Simulation summary

With PBE0-D3(BJ)//ωB97X-D3(BJ), we obtain for the gas-phase ligand exchange Ni(CH2CHCH2)Cp + SiH3N(CH3)2 → Ni(N(CH3)2)Cp + SiH3CH2CHCH2 (remark: not checked against measurements) an activation enthalpy at 298 K (from separated reactants, triplet path) of 100.1 kJ/mol.

With r2SCAN-D4//PBE0-D3(BJ), we obtain for the gas-phase reaction Rh(C5Me5)(chd) + H2 → RhH(chd) + C5Me5H (chd: 1,3-cyclohexadiene) (remark: not checked against measurements; the saddle lies below the separated products; oxidative addition wasn't searched) an activation enthalpy at 298 K (one step, from separated reactants) of 158.7 kJ/mol.

Calculations on the gas-phase reaction GeH4 → GeH2 + H2 with ωB97M-V//PBE0-D3(BJ) (remark: this method missed its lab check) yield an activation enthalpy at 298 K (one step) of 208.0 kJ/mol, a Gibbs energy of activation at 298 K and 1 bar (one step) of 201 kJ/mol, a Gibbs energy of activation at 500 K and 1 bar (one step) of 197 kJ/mol and a Gibbs energy of activation at 700 K and 1 bar (one step) of 193 kJ/mol.

Calculations on the gas-phase reaction Si(CH3)3(N(CH3)2) → SiH(CH3)3 + CH3NCH2 with PBE0-D3(BJ) (remark: the same calculation in ωB97M-V missed its lab check on main-group barriers) yield an activation enthalpy at 298 K (one step) of 329.7 kJ/mol and an activation entropy at 298 K and 1 bar (one step) of -9 J/(mol K).

With PBE0-D3(BJ)//ωB97X-D3(BJ), we obtain for the gas-phase reaction Ru(tmm)(CO)2 + SiH3NHSiH3 → RuH(N(SiH3)2)(tmm)(CO)2 (second reactant: a molecular model of an imide bridge; surface modeled: silicon nitride; tmm: trimethylenemethane) (remark: not checked against measurements) an activation enthalpy at 298 K (from separated reactants, triplet path) of 207.4 kJ/mol.

With optB88-vdW//PBE0-D3(BJ), we obtain for the gas-phase reaction Zr(CH3O)(MeCp)2(CH3) → Zr(HCHO)(MeCp)2 + CH4 (remark: the same calculation in ωB97M-V missed its lab check on main-group barriers) an activation enthalpy at 298 K (one step) of 123.9 kJ/mol.

Calculations on the gas-phase reaction WH6 + NH3 → WH5(NH2) + H2 with CCSD(T)//PBE0-D3(BJ) (remark: not checked against measurements; the reactants first form a complex; the barrier from the reactants' complex may be much higher) yield an activation enthalpy at 298 K (one step, from separated reactants) of -1.9 kJ/mol.

With PBE0-D3(BJ), we obtain for the gas-phase reaction Sb(OMe)3 + NH3 → Sb(NH2)(OMe)2 + MeOH (remark: not checked against measurements; the barrier from the reactants' complex may be much higher) an activation enthalpy at 298 K (one step, from separated reactants) of 39.0 kJ/mol and an activation entropy at 298 K and 1 bar (one step, from separated reactants) of -161 J/(mol K).

Calculations on the gas-phase reaction SiH2(NEt2)2 + NH3 → SiH(NH2)(NEt2)2 + H2 with CCSD(T)//PBE0-D3(BJ) (remark: not checked against measurements; the barrier from the reactants' complex may be much higher) yield an activation enthalpy at 298 K (one step, from separated reactants) of 143.1 kJ/mol.

With CCSD(T)//ωB97X-D3(BJ), we obtain for the homogeneous gas reaction MoF6 + SiCl2 → Mo(SiCl2F)F5 (bond insertion) (remark: the same calculation in ωB97M-V missed its lab check on activation energies; its basis overbinds saddles with such heavy atoms, so the barrier is probably too low) an activation enthalpy at 298 K (from separated reactants, singlet path) of 41.4 kJ/mol.

Calculations on the gas-phase reaction Ni(dmap)2 + H2 → NiH(dmap) + Hdmap (dmap: 1-dimethylamino-2-propoxo) with ωB97M-V//PBE0-D3(BJ) (remark: not checked against measurements; the saddle lies below the separated products; unsure, as CCSD(T) disagrees; a ground state's spin is unsure; spin-contaminated; the products need a change of spin; oxidative addition wasn't searched) yield an activation enthalpy at 298 K (one step, from separated reactants) of 127.8 kJ/mol, a Gibbs energy of activation at 298 K and 1 bar (one step, from separated reactants) of 160 kJ/mol, a Gibbs energy of activation at 500 K and 1 bar (one step, from separated reactants) of 184 kJ/mol and a Gibbs energy of activation at 700 K and 1 bar (one step, from separated reactants) of 208 kJ/mol.

With ωB97M(2)//PBE0-D3(BJ), we obtain for the gas-phase reaction AsH2(OMe) → AsH + MeOH (remark: not checked against measurements; the products need a change of spin) an activation enthalpy at 298 K (one step) of 213.1 kJ/mol.

With ωB97M-V//PBE0-D3(BJ), we obtain for the gas-phase reaction TeEt2 + NH3 → TeEt(NH2) + C2H6 (remark: not checked against measurements; the barrier from the reactants' complex may be much higher) an activation enthalpy at 298 K (one step, from separated reactants) of 290.5 kJ/mol, a Gibbs energy of activation at 298 K and 1 bar (one step, from separated reactants) of 332 kJ/mol, a Gibbs energy of activation at 500 K and 1 bar (one step, from separated reactants) of 361 kJ/mol and a Gibbs energy of activation at 700 K and 1 bar (one step, from separated reactants) of 389 kJ/mol.

Calculations on the gas-phase reaction MoOF4 + HOSiH2OSiH2OH → Mo(OSiH2OSiH2OH)(OH)F4 (second reactant: a molecular model of a pair of neighbouring silanols; surface modeled: silica) with PW6B95-D3(BJ)//ωB97X-D3(BJ) (ωB97X-V for some structures) (remark: not checked against measurements; a proton relay through the neighboring OH wasn't searched, and can be far lower) yield an activation enthalpy at 298 K (from separated reactants, singlet path) of 77.3 kJ/mol.

Calculations on the gas-phase ligand exchange TiCl4 + SiH2I2 → TiCl3I + SiH2ClI with r2SCAN-D4//ωB97X-D3(BJ) (remark: not checked against measurements) yield an activation enthalpy at 298 K (from separated reactants, singlet path) of 97.5 kJ/mol.

Calculations on the gas-phase reaction SiH3Cl → SiHCl + H2 with optB88-vdW//PBE0-D3(BJ) (remark: the same calculation in ωB97M-V missed its lab check on main-group barriers) yield an activation enthalpy at 298 K (one step) of 236.9 kJ/mol.

With ωB97M(2)//PBE0-D3(BJ), we obtain for the gas-phase reaction SnH3Br → SnH2 + HBr (remark: not checked against measurements) an activation enthalpy at 298 K (one step) of 201.9 kJ/mol.

Calculations on the gas-phase reaction Al(CH3CH(CH2)CH3)2(Me-amd) → Al(CH3NC(CH2)NCH3)(CH3CH(CH2)CH3) + CH3CH(CH3)CH3 (Me-amd: N,N'-dimethylacetamidinate) with optB88-vdW//PBE0-D3(BJ) (remark: the same calculation in ωB97M-V missed its lab check on main-group barriers) yield an activation enthalpy at 298 K (one step) of 232.2 kJ/mol.

With PW6B95-D3(BJ)//ωB97X-D3(BJ), we obtain for the vapor-phase ligand metathesis of MoCl4 with Si2H6 giving MoHCl3 and SiH3SiH2Cl (remark: not checked against measurements) an activation enthalpy at 298 K (from separated reactants, triplet path) of 81.6 kJ/mol.

With r2SCAN-D4//PBE0-D3(BJ), we obtain for the gas-phase reaction SnH3(iPr) → SnH4 + propene (remark: not checked against measurements) an activation enthalpy at 298 K (one step) of 323.4 kJ/mol.

With ωB97M-V//PBE0-D3(BJ), we obtain for the gas-phase reaction MoO2(tBu-amd)2 + H2 → MoO2H(tBu-amd) + HtBu-amd (tBu-amd: N,N'-di-tert-butylacetamidinato) (remark: not checked against measurements) an activation enthalpy at 298 K (one step, from separated reactants) of 154.7 kJ/mol, a Gibbs energy of activation at 298 K and 1 bar (one step, from separated reactants) of 194 kJ/mol, a Gibbs energy of activation at 500 K and 1 bar (one step, from separated reactants) of 221 kJ/mol and a Gibbs energy of activation at 700 K and 1 bar (one step, from separated reactants) of 248 kJ/mol.

With PBE0-D3(BJ), we obtain for the gas-phase reaction Ge(dmap)2 + H2O → Ge(OH)(dmap) + Hdmap (dmap: 1-dimethylamino-2-propoxo) (remark: not checked against measurements; the barrier from the reactants' complex may be much higher) an activation enthalpy at 298 K (one step, from separated reactants) of 46.1 kJ/mol and an activation entropy at 298 K and 1 bar (one step, from separated reactants) of -149 J/(mol K).

Calculations on Zn(CH3)2 + Si2H6 → Zn(SiH3)(CH3) + SiH3CH3 (silylation, gas phase) with CCSD(T)//ωB97X-D3(BJ) (remark: not checked against measurements; its basis overbinds saddles with such heavy atoms, so the barrier is probably too low) yield an activation enthalpy at 298 K (from separated reactants, singlet path) of 154.5 kJ/mol.

With r2SCAN-D4//ωB97M-V, we obtain for the gas-phase reaction Sc(iPr-amd)3 + H2O → Sc(OH)(iPr-amd)2 + HiPr-amd (iPr-amd: N,N'-diisopropylacetamidinato) (remark: not checked against measurements; the saddle lies below the separated products; the reactants first form a complex; the barrier from the reactants' complex may be much higher) an activation enthalpy at 298 K (one step, from separated reactants) of -27.1 kJ/mol.

Calculations on the gas-phase reaction InH2(NEt2) → InH3 + EtN=CHMe with PBE0-D3(BJ) (remark: not checked against measurements) yield an activation enthalpy at 298 K (one step) of 119.6 kJ/mol and an activation entropy at 298 K and 1 bar (one step) of -11 J/(mol K).

With ωB97M-V//PBE0-D3(BJ), we obtain for the gas-phase reaction Al(vinyl)3 → AlH(vinyl)2 + C2H2 (remark: not checked against measurements) an activation enthalpy at 298 K (one step) of 197.9 kJ/mol, a Gibbs energy of activation at 298 K and 1 bar (one step) of 196 kJ/mol, a Gibbs energy of activation at 500 K and 1 bar (one step) of 193 kJ/mol and a Gibbs energy of activation at 700 K and 1 bar (one step) of 190 kJ/mol.

With RPBE//PBE0-D3(BJ), we obtain for the gas-phase reaction Zn(C2H5)Cl → ZnHCl + C2H4 (remark: the same calculation in ωB97M-V missed its lab check on main-group barriers) an activation enthalpy at 298 K (one step) of 213.7 kJ/mol.

Calculations on the gas-phase reaction GaCl2(NHiPr) → GaCl2(NH2) + propene with CCSD(T)//PBE0-D3(BJ) (remark: not checked against measurements) yield an activation enthalpy at 298 K (one step) of 309.5 kJ/mol.

Calculations on the gas-phase reaction AlMe3 + H2O → AlMe2(OH) + CH4 with ωB97M-V//PBE0-D3(BJ) (remark: not checked against measurements; the reactants first form a complex; the barrier from the reactants' complex may be much higher) yield an activation enthalpy at 298 K (one step, from separated reactants) of -12.0 kJ/mol, a Gibbs energy of activation at 298 K and 1 bar (one step, from separated reactants) of 33 kJ/mol, a Gibbs energy of activation at 500 K and 1 bar (one step, from separated reactants) of 62 kJ/mol and a Gibbs energy of activation at 700 K and 1 bar (one step, from separated reactants) of 91 kJ/mol.

With r2SCAN-D4//PBE0-D3(BJ), we obtain for the gas-phase reaction Al(C2H5)I2 → AlHI2 + C2H4 (remark: the same calculation in ωB97M-V missed its lab check on main-group barriers; the saddle lies below the separated products) an activation enthalpy at 298 K (one step) of 131.6 kJ/mol.

With r2SCAN-D4//PBE0-D3(BJ), we obtain for the gas-phase reaction SbH2(OiPr) → SbH2(OH) + propene (remark: not checked against measurements) an activation enthalpy at 298 K (one step) of 222.7 kJ/mol.

With r2SCAN-D4//PBE0-D3(BJ), we obtain for the gas-phase reaction Hf(NMe2)3(StBu) → Hf(NMe2)3(SH) + Me2C=CH2 (remark: not checked against measurements) an activation enthalpy at 298 K (one step) of 188.1 kJ/mol.